Simulation summary

When Ga1 I3 In1 Tl1 [P2₁/m] (gap: HSE06, wavelength: 589, thickness: 500) is calculated with an independent-particle absorption spectrum (r²SCAN, shifted to HSE06's gap), the theoretical blueshift of the optical absorption onset from the electronic band gap is 0.21 eV, the optical constant n at 589 nm is 3.22 and the birefringence at 589 nm is 0.258.
When Ni1 O3 Pd1 [R-3] (gap: own, wavelength: 496, thickness: 200) is calculated with r²SCAN+U, the theoretical blueshift of the optical absorption onset from the electronic band gap is 0.14 eV, the optical constant n at 496 nm is 3.78 and the birefringence at 496 nm is 0.789.
When Cu3 Na3 S2 Se1 [Cmcm] is calculated with an independent-particle absorption spectrum (r²SCAN+rVV10, shifted to HSE06's gap), the theoretical blueshift of the optical absorption onset from the electronic band gap is 0.01 eV, the birefringence at 589 nm is 0.513 and the optical constant n at 589 nm is 2.58.
When B9 C30 Cu8 I16 Li8 N9 [P2] (gap: HSE06, wavelength: 589, thickness: 500) is calculated with an independent-particle absorption spectrum (r²SCAN+rVV10, shifted to HSE06's gap), the theoretical blueshift of the optical absorption onset from the electronic band gap is 0.00 eV, the optical constant n at 589 nm is 2.21 and the birefringence at 589 nm is 0.269.
When B2 Li12 O16 P6 [P2₁] is calculated with an independent-particle absorption spectrum (r²SCAN, shifted to HSE06's gap), the theoretical blueshift of the optical absorption onset from the electronic band gap is 0.66 eV, the birefringence at 589 nm is 0.371 and the optical constant n at 589 nm is 1.96.
When Br1 Cu4 Ge2 H1 I4 [P-3m1] is calculated with an independent-particle absorption spectrum (r²SCAN, shifted to HSE06's gap), the theoretical blueshift of the optical absorption onset from the electronic band gap is 0.00 eV, the birefringence at 589 nm is 0.036 and the optical constant n at 589 nm is 2.57.
We ran an independent-particle absorption spectrum (r²SCAN+rVV10, shifted to HSE06's gap) on Cs1 Ga1 S4 Sn1 [P2/c] and found that its theoretical blueshift of the optical absorption onset from the electronic band gap is 0.37 eV, its birefringence at 589 nm is 0.035 and its optical constant n at 589 nm is 2.17.
When Li2 Mg1 S2 Se2 Si4 [P-3m1] is calculated with an independent-particle absorption spectrum (r²SCAN+rVV10, shifted to HSE06's gap), the theoretical blueshift of the optical absorption onset from the electronic band gap is 0.39 eV, the birefringence at 589 nm is 0.028 and the optical constant n at 589 nm is 2.89.
We ran an independent-particle absorption spectrum (r²SCAN, shifted to HSE06's gap) on As5 Br1 Cl2 Ga5 H5 I2 [Pmn2₁] and found that its theoretical blueshift of the optical absorption onset from the electronic band gap is 0.25 eV, its birefringence at 589 nm is 0.330 and its optical constant n at 589 nm is 2.50.
When Cl1 Cu1 In2 Se3 [Cm] is calculated with an independent-particle absorption spectrum (r²SCAN, shifted to HSE06's gap), the theoretical blueshift of the optical absorption onset from the electronic band gap is 0.04 eV, the birefringence at 589 nm is 0.076 and the optical constant n at 589 nm is 2.73.
When As1 B1 O3 [Pna2₁] (gap: HSE06, wavelength: 355, thickness: 500) is calculated with an independent-particle absorption spectrum (r²SCAN, shifted to HSE06's gap), the theoretical blueshift of the optical absorption onset from the electronic band gap is 0.03 eV, the optical constant n at 355 nm is 1.71 and the birefringence at 355 nm is 0.145.
We ran r²SCAN on La4 O24 Pb4 Ti7 [P3] (gap: own, wavelength: 775, thickness: 500) and found that its theoretical blueshift of the optical absorption onset from the electronic band gap is 0.21 eV, its theoretical Kane energy parameter of the lowest vertical band-to-band transition is 0.02 eV, its optical constant n at 775 nm is 2.49 and its birefringence at 775 nm is 0.103.
We ran r²SCAN+U on Mn1 O4 Pt1 [P2/c] (gap: own, wavelength: 589, thickness: 500) and found that its theoretical blueshift of the optical absorption onset from the electronic band gap is 0.42 eV, its theoretical Kane energy parameter of the lowest vertical band-to-band transition is 0.01 eV, its optical constant n at 589 nm is 3.59 and its birefringence at 589 nm is 0.214.
We ran r²SCAN+U on Fe6O7 [P21/c] (gap: own, wavelength: 589, thickness: 30) and found that its theoretical blueshift of the optical absorption onset from the electronic band gap is 0.36 eV, its theoretical Kane energy parameter of the lowest vertical band-to-band transition is 0.00 eV, its optical constant n at 589 nm is 2.52 and its birefringence at 589 nm is 0.577.
When As1 Cd1 Cs1 [P6₃/mmc] is calculated with an independent-particle absorption spectrum (r²SCAN+rVV10, shifted to HSE06's gap), the theoretical blueshift of the optical absorption onset from the electronic band gap is 0.01 eV, the birefringence at 589 nm is 0.605 and the optical constant n at 589 nm is 2.91.
We ran an independent-particle absorption spectrum (r²SCAN, shifted to HSE06's gap) on Ga2As2H2ICl [P3m1] and found that its theoretical blueshift of the optical absorption onset from the electronic band gap is 0.08 eV, its birefringence at 589 nm is 0.420 and its optical constant n at 589 nm is 2.62.
When Al1 B1 O3 [P2₁/c] (gap: HSE06, wavelength: 455, thickness: 500) is calculated with an independent-particle absorption spectrum (r²SCAN, shifted to HSE06's gap), the theoretical blueshift of the optical absorption onset from the electronic band gap is 0.62 eV, the optical constant n at 455 nm is 1.71 and the birefringence at 455 nm is 0.024.
We ran an independent-particle absorption spectrum (r²SCAN+rVV10, shifted to G0W0's gap) on LiGaAs4 [F222] and found that its theoretical blueshift of the optical absorption onset from the electronic band gap is 0.24 eV, its birefringence at 589 nm is 0.740 and its optical constant n at 589 nm is 4.05.
When Ca2 H3 In1 O4 [R3m] (gap: HSE06, wavelength: 589, thickness: 500) is calculated with an independent-particle absorption spectrum (r²SCAN, shifted to HSE06's gap), the theoretical blueshift of the optical absorption onset from the electronic band gap is 0.56 eV, the optical constant n at 589 nm is 3.88 and the birefringence at 589 nm is 2.661.
We ran an independent-particle absorption spectrum (r²SCAN, shifted to HSE06's gap) on Ba4 O6 Zr1 [R-3c] and found that its theoretical blueshift of the optical absorption onset from the electronic band gap is 0.21 eV, its birefringence at 589 nm is 0.036 and its optical constant n at 589 nm is 2.01.
When Ca1 La1 N4 Nb1 Zn1 [I-4] is calculated with an independent-particle absorption spectrum (r²SCAN, shifted to HSE06's gap), the theoretical blueshift of the optical absorption onset from the electronic band gap is 0.22 eV, the birefringence at 589 nm is 0.229 and the optical constant n at 589 nm is 2.72.
When K4 Pr2 S5 Se2 [P2] (gap: HSE06, wavelength: 589, thickness: 500) is calculated with an independent-particle absorption spectrum (r²SCAN, shifted to HSE06's gap) (remark: 4f levels left out), the theoretical blueshift of the optical absorption onset from the electronic band gap is 0.24 eV, the optical constant n at 589 nm is 2.41 and the birefringence at 589 nm is 0.734.
We ran an independent-particle absorption spectrum (r²SCAN+rVV10, shifted to HSE06's gap) on Ga2SnSe3 [P3m1] and found that its theoretical blueshift of the optical absorption onset from the electronic band gap is 0.37 eV, its birefringence at 589 nm is 0.110 and its optical constant n at 589 nm is 3.06.
When Cl3 O3 Ta2 [P4/mmm] (gap: G0W0, wavelength: 444, thickness: 500) is calculated with an independent-particle absorption spectrum (r²SCAN, shifted to G0W0's gap), the theoretical blueshift of the optical absorption onset from the electronic band gap is 0.10 eV, the optical constant n at 444 nm is 1.78 and the birefringence at 444 nm is 0.111.